{"compound": "Ga_As defect near the HfO₂-on-GaAs(110) interface", "system": "distance into GaAs from interface 1 of 7.3 Å, interface 1 being the upper (110) face of GaAs against HfO₂, neighbours 4 Ga", "method": "HSE06", "remark": "one site in one model; this method missed its lab check", "vertical level above valence band of GaAs (charge +1 to 0) [eV]": 0.22, "relaxation energy after the vertical transition (charge +1 to 0) [eV]": 0.23, "mass-weighted displacement ΔQ between the charge states (+1/0) [amu^½ Å]": 3.6}